Computed values

monoclinic (P21/c) ZrO2 with Sc on 9.38% of the cation sites and V on 9.38% of the cation sites, stress-free, one quasi-random Zr26Sc3V3O64 cell by HSE06 (remark: not checked against measurements) => shortest edge length of the pseudo-cubic unit cell 5.116 angstrom, intermediate pseudocubic lattice parameter 5.137 angstrom, largest pseudocubic lattice parameter 5.353 angstrom
H interstitial in amorphous In-Ga-Zn-O (In:Ga:Zn = 1:1:4) by HISS (remark: a learned potential made the glass; leaves out levels buried in the valence band) => site-to-site spread (SD) of the occupied H Kohn-Sham eigenvalue, charge state -1 0.22 eV
α-quartz SiO$_{2}$ [P3$_{2}$21], N$_{\mathrm{O}}$-S$_{\mathrm{O}}$ associate, charge +1, atom: N with 1 S at 1.74 Å and 2 Si at 1.76 to 1.77 Å, part of the defect by r2SCAN ΔSCF (remark: such values missed their lab check) => N 1s core-level binding energy shift relative to substitutional N on the O site in charge state -1 5.83 eV, initial-state contribution to the N 1s core-level shift relative to substitutional N on the O site in charge state -1 6.06 eV, final-state relaxation contribution to the N 1s BE shift (reference: N on the O sublattice at charge -1) -0.23 eV
a shorted capacitor of tetragonal (P4mm) KNbO3 (001) between Ir(001) electrodes, 17 cation planes thick, ending in NbO2, fcc Ir strained to fit the film, abrupt single-domain model by PBEsol with a finer k-mesh on r2SCAN+rVV10 geometries (remark: the same calculation in HSE06 missed its lab check; sensitive to the k-mesh; carriers spilled into the film in r2SCAN+rVV10, so barriers and fields reflect a pinned band edge, not the interface) => electron barrier height for polarization directed away from the interface 0.14 eV, φ$_{Bn}$ at the interface where P points from the film into the electrode -0.38 eV, Schottky barrier for holes Φ$_{Bp}$ (P away from the contact) 1.40 eV, hole Schottky barrier height with polarization pointing toward the interface 1.93 eV
amorphous InGaZnO4 (cooled at 3 K/ps), O atom (neighbours Ga at 1.83 Å (which has 4 O), Zn at 1.93 Å (5 O), In at 2.05 Å (5 O)), defect-free, quenched sample 3, 1 eV broadening, energy scale calibrated to ZnO's measured peak by LAK with a full core hole on r2SCAN geometries (remark: such values missed their lab check; a learned potential made the glass) => O K-edge absorption onset at a cross section of 0.25 Mb 532.11 eV, center of mass of the O K-edge XAS spectrum between 528 and 548 eV 538.31 eV, energy of the 1st of 3 peaks in the oxygen K-edge X-ray absorption spectrum 535.4 eV, O K-edge absorption peak energy (2nd of 3 peaks) 542.2 eV, O K-edge absorption peak energy (3rd of 3 peaks) 545.5 eV
In-Ga-O in the amorphous phase (In:Ga at. ratio 3:1), O atom (bonded to 1 In and 2 Ga at 1.84 to 2.16 Å), melt-quench model no. 2, without defects by LAK on r2SCAN geometries (remark: such values missed their lab check; a learned potential made the glass) => NQCC C_Q for ¹⁷O 5.05 MHz
the bcc Mo(110) / about 10 Å of melt-quenched TaN / fcc Cu(111) junction, the lowest in energy of 3 small samples, listed from the bottom up, matched at 11:14 surface cells, strained by up to 1.7%, each crystal's close-packed rows turned from the last one's by 4° by LAK + Landauer transport (remark: the same calculation in r2SCAN missed its lab check on sharp joins of pure metals; a learned potential made the glass) => area-specific resistance 4.76 fΩ m², R̄ (incident from bottom Mo) 84.0 %, average electron reflection coefficient, incident from the top Cu 84.2 %, areal Landauer conductance 0.1765 ×10¹⁵ S/m²
zinc blende SiGe, Y$_{\mathrm{Si}}$, an ordered alloy, charge -1, atom: Si with 4 Ge at 2.41 to 2.43 Å and 1 Y at 3.26 Å, 2.4 Å from the defect by r2SCAN (remark: leaves out electrons in basins with no nucleus) => Si Bader charge q (ground state) 0.10 e, Si Bader charge variation ΔQ with respect to the perfect lattice -0.25 e
dissociation of adsorbed CH$_{3}$CH into adsorbed CH$_{3}$C and H on Mo/Si-terminated tetragonal MoSi$_{2}$(110) by optB88-vdW//rev-vdW-DF2 (remark: not checked against measurements) => reaction energy for separately adsorbed reactants and products -0.49 eV
solid Sn(C4H10Se)2Cl4 (C4H10Se has SMILES CC[Se]CC), 2 formula units per primitive cell of the P21/c molecular crystal by PBE0-D4//rev-vdW-DF2 (remark: the same calculation in rev-vdW-DF2 missed its lab check on differences between like compounds) => ΔE$_{sub}$ (static, no vibrations) 143.8 kJ/mol, molar sublimation enthalpy Δ_subH_m(298 K) 139.6 kJ/mol, D4 London dispersion contribution to the sublimation energy (no vibrations) 131.1 kJ/mol
BN [F-43m], slip by 1/2[1-10] on (111), in the glide set by LDA on r2SCAN geometries (remark: not checked against measurements) => γ$_{usf}$ with in-plane atomic positions held fixed and relaxation along the plane normal 12253 mJ/m²
zircon (ZrSiO$_{4}$), Na$_{\mathrm{i}}$, growth conditions chosen to minimise the dopant's formation energy, Na chemical potential -0.78 eV referenced to the element by r2SCAN with HSE06 band edges (remark: a lower state may be missing; not checked against measurements) => defect formation energy at the valence band maximum (q = +1) -1.54 eV, defect formation energy at the valence band maximum (q = 0) 4.08 eV, E$_{form}$ (E$_{F}$ at midgap) 1.69 eV
bare Ru(0001), hexanethiol adsorbed, 1.01 nm² cell by transition-state theory on r2SCAN+rVV10 => Arrhenius activation energy of molecular desorption at 250 °C 2.29 eV, log10 of the frequency factor for molecular desorption in s⁻¹ at 250 °C 18.7, common logarithm of k$_{des}$ in s⁻¹ for the molecularly adsorbed species leaving intact at 150 °C -8.6, common logarithm of k$_{des}$ in s⁻¹ for the molecularly adsorbed species leaving intact at 250 °C -3.4, common logarithm of k$_{des}$ in s⁻¹ for the molecularly adsorbed species leaving intact at 350 °C 0.1, common logarithm of k$_{des}$ in s⁻¹ for the molecularly adsorbed species leaving intact at 450 °C 2.7
gaseous FeI2(CO)4⁺, doublet, rearranged, cation of: tetracarbonyldiiodoiron by ωB97X-D3(BJ) => d$_{min}$(Fe–I) 2.571 angstrom, d$_{min}$(Fe–C) 1.852 angstrom
intermediate in the aqueous cleavage of the Si-Si bond of SiH(OH)-SiH2 in the ring SiH(OH)(SiH2)4 (a cluster model of amorphous silicon) by water, 3 further explicit waters, in pure water, direct path with no adduct; at this point: with the bond broken and a new group on the center by ωB97M-V/SMD//B3LYP-D4 => central Si atomic charge (IAO) 1.21 e, net atomic charge of the leaving Si from IAO population analysis -0.30 e
Cl on Se's site in free-standing monolayer SnSe (puckered) by r2SCAN+rVV10 + SOC (remark: depends on the cell's size; the same atoms are lower as another defect; one charge is never the lowest in HSE06 (negative U); such values missed their lab check) => charge-state transition level (0/-1) referenced to the VBM 0.94 eV, charge-state transition level (0/-1) under the CBM 0.36 eV, ε(0/-1) − E$_{vac}$ -3.71 eV